Neutral antisite Zn on the Pt sublattice (ZnPt) (site 1 of 3) in tetragonal Sr2Pt4Zn3Al intermetallic (P-4m2) (40-atom cell, from the pure elements) was studied in mBEEF (remark: doubtful: it includes the strain energy of another functional's geometry), where its ΔEf equals 1.2 eV. Neutral antisite Pd on the La sublattice (PdLa) (next to 8 Cu and 4 Pd) in orthorhombic La2PdCu3 intermetallic (Fmmm) (36-atom cell, from the pure elements) was studied in BEEF-vdW (remark: doubtful: it includes the strain energy of another functional's geometry), where its ΔEf equals 1.8 eV. Within r2SCAN+rVV10, a neutral vacancy on the Fe sublattice (VFe) (next to 8 Fe) in cubic Fe3Ir intermetallic (Fm-3m) (32-atom cell, Ir-rich) is found to have a ΔEf of 1.7 eV. Neutral antisite Ni on the Fe sublattice (NiFe) in tetragonal FePdNi intermetallic (I4mm) (27-atom cell, from the pure elements) was studied in PET-OMat-S (machine-learned potential), where its ΔEf equals 0.0 eV. Within PET-OMat-S (machine-learned potential), a neutral vacancy on the Rh sublattice (VRh) in rhombohedral La3Rh2 intermetallic (R-3) (30-atom cell, Rh-rich) is found to have a ΔEf of 1.9 eV. A neutral vacancy on the Rh sublattice (VRh) in tetragonal Fe2RhNi9 intermetallic (P4/mmm) (48-atom cell, from the pure elements) was studied in PET-OMat-S (machine-learned potential), where its ΔEf equals 1.1 eV. A neutral vacancy on the I sublattice (VI) (site 1 of 6) in monoclinic ordered In0.5Al0.5I2 (P2_1/m) (24-atom cell, from the pure elements) was studied in DFT (LDA) (remark: doubtful: it includes the strain energy of another functional's geometry), where its ΔEf equals 2.9 eV. Within DFT-PBEsol, a neutral Fe vacancy in FeMnAl2 (P4/mmm) (32-atom cell, from the pure elements) (remark: doubtful: the cells may be in different spin or electronic states, so their differences needn't come from the stated change) is found to have a ΔEf of 1.0 eV. Within DFT-r2SCAN, a neutral In-on-Al antisite in V4InAlC2 (P-6m2) (32-atom cell, from the pure elements) is found to have a ΔEf of 0.7 eV. Within DFT-HSE06, neutral antisite Ga on the In sublattice (GaIn) (site 3 of 4) in monoclinic In4GaAl2N7 (indium gallium aluminum nitride) (Cm) (28-atom cell, from the pure elements) is found to have a ΔEf of -1.2 eV. A neutral vacancy on the Nb sublattice (VNb) (3-fold site) in trigonal ordered Ta0.5Nb0.5C (P31m) (36-atom cell, from the pure elements) was studied in r2SCAN+SOC (remark: doubtful: it includes the strain energy of another functional's geometry), where its ΔEf equals 2.6 eV. A neutral Al vacancy in In5AlP5Sb (P3m1) (48-atom cell, from the pure elements) was studied in DFT (LDA) (remark: doubtful: it includes the strain energy of another functional's geometry), where its ΔEf equals 4.1 eV.